DFT results

Within WC, NaBrF (I4/mmm) (in the NaClF lattice) is found to have a mean electron mass of 0.64 electron masses.